With r²SCAN+rVV10, we obtain for Ta4W4NiSe (P4/nmm) a net magnetic moment μ of 0.00 Bohr magnetons per atom.